PET-MAD-S 1.6 (machine-learned potential) run on Ba1 La2 Te5 Zn1 (space group I4/mcm, No. 140) finished: c44 = 19.24 GPa, Hill-averaged Poisson ratio = 0.285, longitudinal sound velocity v_l (polycrystalline) = 3.293 km s⁻¹, transverse acoustic velocity v_T in polycrystalline form = 1.805 km s⁻¹, θ_D from the mean sound velocity = 185.9 K
SevenNet-l3i5 (machine-learned potential) run on H4 Pt1 Sr2 (space group I4/mmm, No. 139) finished: c44 = 14.54 GPa, Hill-averaged Poisson ratio = 0.263, longitudinal sound velocity v_l (polycrystalline) = 3.202 km s⁻¹, transverse acoustic velocity v_T in polycrystalline form = 1.817 km s⁻¹, θ_D from the mean sound velocity = 243.9 K
PET-OMAD-S (machine-learned potential) run on Al2 Ga1 N2 P1 (space group P3m1, No. 156) finished: c44 = 62.57 GPa, Hill-averaged Poisson ratio = 0.289, empirical Vickers hardness estimate = 9.754 GPa, longitudinal sound velocity v_l (polycrystalline) = 7.653 km s⁻¹, transverse acoustic velocity v_T in polycrystalline form = 4.168 km s⁻¹, θ_D from the mean sound velocity = 580.0 K
PET-OMAD-S (machine-learned potential) run on Ge3SnS3Se (space group R3m) finished: c44 = 41.40 GPa, Hill-averaged Poisson ratio = 0.263, longitudinal sound velocity v_l (polycrystalline) = 3.956 km s⁻¹, transverse acoustic velocity v_T in polycrystalline form = 2.243 km s⁻¹, θ_D from the mean sound velocity = 268.9 K
PET-OMAD-S (machine-learned potential) run on Ag1 N1 Pd1 Sr2 (space group P4/mmm, No. 123) finished: c44 = 21.90 GPa, Hill-averaged Poisson ratio = 0.280, longitudinal sound velocity v_l (polycrystalline) = 4.164 km s⁻¹, transverse acoustic velocity v_T in polycrystalline form = 2.301 km s⁻¹, θ_D from the mean sound velocity = 273.4 K
HSE06 hybrid DFT run on Heusler TiPd₂In finished: c44 = 68.56 GPa, Hill-averaged Poisson ratio = 0.392
DFT (PBEsol) run on Li3 S4 Ta1 (space group P4̄3m, No. 215) finished: c44 = 3.44 GPa, Hill-averaged Poisson ratio = 0.261, longitudinal sound velocity v_l (polycrystalline) = 2.842 km s⁻¹, transverse acoustic velocity v_T in polycrystalline form = 1.617 km s⁻¹, θ_D from the mean sound velocity = 177.8 K
HSE06 hybrid DFT run on Ag1 Ga1 Hf1 Pd1 (space group F4̄3m, No. 216) finished: c44 = 58.16 GPa, Hill-averaged Poisson ratio = 0.439
DFT-LDA run on Au1 Ba1 P1 Sr1 (space group F4̄3m, No. 216) finished: c44 = 22.61 GPa, Hill-averaged Poisson ratio = 0.278, longitudinal sound velocity v_l (polycrystalline) = 3.540 km s⁻¹, transverse acoustic velocity v_T in polycrystalline form = 1.963 km s⁻¹, θ_D from the mean sound velocity = 218.1 K
PET-MAD-S 1.6 (machine-learned potential) run on Cu2 Si1 Sr1 (space group P6₃/mmc, No. 194) finished: c44 = 18.52 GPa, Hill-averaged Poisson ratio = 0.274, longitudinal sound velocity v_l (polycrystalline) = 4.881 km s⁻¹, transverse acoustic velocity v_T in polycrystalline form = 2.725 km s⁻¹, θ_D from the mean sound velocity = 334.5 K
PET-OMat-S (machine-learned potential) run on RuRh3 (space group P4/mmm) finished: c44 = 187.4 GPa, Hill-averaged Poisson ratio = 0.250, longitudinal sound velocity v_l (polycrystalline) = 6.191 km s⁻¹, transverse acoustic velocity v_T in polycrystalline form = 3.576 km s⁻¹, θ_D from the mean sound velocity = 490.8 K; vs experiment: Rh0.75Ru0.25 (alloy, Fm-3m): Debye temperature 396.9 K (calorimetric, from 1.4 to 4.2 K data, low-temperature specific heat)
SevenNet-l3i5 (machine-learned potential) run on Nb1 Si2 Ti2 (space group P4/mbm, No. 127) finished: c44 = 92.84 GPa, Hill-averaged Poisson ratio = 0.282, longitudinal sound velocity v_l (polycrystalline) = 7.199 km s⁻¹, transverse acoustic velocity v_T in polycrystalline form = 3.968 km s⁻¹, θ_D from the mean sound velocity = 525.8 K
DFT (PBEsol) run on Al3 Cu1 Ga1 In1 Se8 (space group R3m, No. 160) finished: c44 = 23.32 GPa, Hill-averaged Poisson ratio = 0.328, longitudinal sound velocity v_l (polycrystalline) = 4.570 km s⁻¹, transverse acoustic velocity v_T in polycrystalline form = 2.314 km s⁻¹, θ_D from the mean sound velocity = 277.0 K
DFT (PBEsol) run on Hg5 S2 Se2 Te1 (space group I4̄m2, No. 119) finished: c44 = 20.86 GPa, Hill-averaged Poisson ratio = 0.375, longitudinal sound velocity v_l (polycrystalline) = 3.009 km s⁻¹, transverse acoustic velocity v_T in polycrystalline form = 1.347 km s⁻¹, θ_D from the mean sound velocity = 148.2 K
MACE-MPA-0 (machine-learned potential) run on TaZn6Al (space group P4/mmm) finished: c44 = 26.15 GPa, Hill-averaged Poisson ratio = 0.341, longitudinal sound velocity v_l (polycrystalline) = 4.218 km s⁻¹, transverse acoustic velocity v_T in polycrystalline form = 2.074 km s⁻¹, θ_D from the mean sound velocity = 279.9 K
PET-OMAD-S (machine-learned potential) run on Al1 Ga6 N8 Y1 (space group P4̄2m, No. 111) finished: c44 = 87.45 GPa, Hill-averaged Poisson ratio = 0.315, longitudinal sound velocity v_l (polycrystalline) = 6.858 km s⁻¹, transverse acoustic velocity v_T in polycrystalline form = 3.562 km s⁻¹, θ_D from the mean sound velocity = 518.8 K
PET-OMat-S (machine-learned potential) run on S3 Se1 Te3 Zn7 (space group R3m, No. 160) finished: c44 = 21.91 GPa, Hill-averaged Poisson ratio = 0.291, longitudinal sound velocity v_l (polycrystalline) = 4.190 km s⁻¹, transverse acoustic velocity v_T in polycrystalline form = 2.276 km s⁻¹, θ_D from the mean sound velocity = 260.0 K
MACE-MPA-0 (machine-learned potential) run on Mg3 Se5 Zn2 (space group R3̄m, No. 166) finished: c44 = 30.96 GPa, Hill-averaged Poisson ratio = 0.285, longitudinal sound velocity v_l (polycrystalline) = 4.720 km s⁻¹, transverse acoustic velocity v_T in polycrystalline form = 2.588 km s⁻¹, θ_D from the mean sound velocity = 315.4 K
MACE-MPA-0 (machine-learned potential) run on As4 In5 Sb1 (space group R3m, No. 160) finished: c44 = 16.15 GPa, Hill-averaged Poisson ratio = 0.328, empirical Vickers hardness estimate = 2.826 GPa, longitudinal sound velocity v_l (polycrystalline) = 3.703 km s⁻¹, transverse acoustic velocity v_T in polycrystalline form = 1.873 km s⁻¹, θ_D from the mean sound velocity = 199.0 K
PET-OMat-S (machine-learned potential) run on Ge2 S3 Sr1 (space group P3̄m1, No. 164) finished: c44 = 50.00 GPa, Hill-averaged Poisson ratio = 0.241, longitudinal sound velocity v_l (polycrystalline) = 5.149 km s⁻¹, transverse acoustic velocity v_T in polycrystalline form = 3.006 km s⁻¹, θ_D from the mean sound velocity = 349.9 K
PET-MAD-S 1.6 (machine-learned potential) run on Cu1 La2 N2 (space group I4/mmm, No. 139) finished: c44 = 32.24 GPa, Hill-averaged Poisson ratio = 0.300, longitudinal sound velocity v_l (polycrystalline) = 4.875 km s⁻¹, transverse acoustic velocity v_T in polycrystalline form = 2.606 km s⁻¹, θ_D from the mean sound velocity = 335.4 K
MACE-MPA-0 (machine-learned potential) run on LaZn2Ga3 (space group P6/mmm) finished: c44 = 25.94 GPa, Hill-averaged Poisson ratio = 0.324, longitudinal sound velocity v_l (polycrystalline) = 3.870 km s⁻¹, transverse acoustic velocity v_T in polycrystalline form = 1.974 km s⁻¹, θ_D from the mean sound velocity = 245.2 K
PET-OMat-S (machine-learned potential) run on In4 N2 P1 Sb1 (space group P3m1, No. 156) finished: c44 = 17.41 GPa, Hill-averaged Poisson ratio = 0.355, longitudinal sound velocity v_l (polycrystalline) = 3.881 km s⁻¹, transverse acoustic velocity v_T in polycrystalline form = 1.841 km s⁻¹, θ_D from the mean sound velocity = 217.8 K
PET-OMAD-S (machine-learned potential) run on Al1 Au1 Zr1 (space group P6₃/mmc, No. 194) finished: c44 = 59.80 GPa, Hill-averaged Poisson ratio = 0.302, longitudinal sound velocity v_l (polycrystalline) = 4.478 km s⁻¹, transverse acoustic velocity v_T in polycrystalline form = 2.383 km s⁻¹, θ_D from the mean sound velocity = 303.2 K